According to PBEsol on HSE06 geometries, the boron–boron complex (B_C–B_C) in diamond (C) (charge -1, spin 1/2, about D3d symmetry, nucleus: C with 4 C at 1.53 to 1.54 Å, 3.81 Å from the atom with the most spin, mean of 6 alike) has a carbon-13 contact hyperfine coupling of 3.65 MHz, a ¹³C anisotropic hyperfine parameter b (A∥ = a + 2b) of 1.02 MHz and an integrated spin magnetization in the atom's Voronoi volume of 0.006 electrons.
At the HSE06 level, a complex of a carbon self-interstitial and a vanadium atom occupying a silicon lattice site in 4H-CSi (4H polytype, charge +2, spin 1/2, on the quasi-cubic site of Si, about Cs symmetry, nucleus: C with 3 Si at 1.86 to 1.91 Å and 1 V at 1.89 Å, 1.89 Å from the atom with the most spin, mean of 2 alike) shows a carbon-13 contact hyperfine coupling of -7.04 MHz, a ¹³C anisotropic hyperfine parameter b (A∥ = a + 2b) of 4.88 MHz, an integrated spin magnetization in the atom's Voronoi volume of 0.024 electrons, an atomic s spin population ρ_s (PAW sphere) of -0.001 electrons and a PAW-sphere p spin population of the atom of 0.007 electrons.